First-principles data

With PET-OMat-S (machine-learned potential), we obtain for Cu2STe [P-4m2] a lowest ω_opt(Γ) (< 0 if imaginary) of 73.67 1/cm.
With PBEsol, we obtain for TiNb4AlC2 [P-6m2] a lowest ω_opt(Γ) (< 0 if imaginary) of -72.50 1/cm.
Calculations on Ba2N [P4/nmm] with PET-MAD-S 1.6 (machine-learned potential) yield a lowest ω_opt(Γ) (< 0 if imaginary) of 36.02 1/cm.
Calculations on Hg3S2Se [Cmc2_1] with PET-OMat-S+D3(BJ) (machine-learned potential) yield a lowest ω_opt(Γ) (< 0 if imaginary) of 20.13 1/cm, a κ_l,avg (300 K) of 0.435 W/(m·K) and a mean κ_lat of the monoisotopic crystal at T = 300 K of 0.435 W/(m·K).
With HSE06, we obtain for Cr3C [Immm] a lowest ω_opt(Γ) (< 0 if imaginary) of 161.9 1/cm.
Calculations on BaSiN2 [I-42d] (+2.4% biaxial (110) strain at constant perpendicular cell length) with r2SCAN yield a lowest ω_opt(Γ) (< 0 if imaginary) of 68.45 1/cm, an average electronic part of the relative permittivity of 5.625 and a directionally averaged long-wavelength refractive index of 2.372.
Calculations on Au2AgPdIn2 [P-4m2] with r2SCAN yield a lowest ω_opt(Γ) (< 0 if imaginary) of 58.05 1/cm.
With PET-OMat-S (machine-learned potential), we obtain for V2MnFeRu4 [I4/mmm] a lowest ω_opt(Γ) (< 0 if imaginary) of 76.86 1/cm.
Calculations on InBi [P4/nmm] with rVV10 yield a lowest ω_opt(Γ) (< 0 if imaginary) of 36.19 1/cm.
Calculations on Ca2CuSi [Fm-3m] with PBEsol yield a lowest ω_opt(Γ) (< 0 if imaginary) of 72.41 1/cm.
Calculations on MgIr3 [Imm2] (under 3 GPa pressure) with r2SCAN yield a lowest ω_opt(Γ) (< 0 if imaginary) of 122.2 1/cm.
Calculations on Al4CN2O [I-42m] with r2SCAN+D4 yield a lowest ω_opt(Γ) (< 0 if imaginary) of 317.6 1/cm, an average electronic part of the relative permittivity of 4.612, a directionally averaged long-wavelength refractive index of 2.148 and a birefringence Δn (n_e − n_o) of -0.014.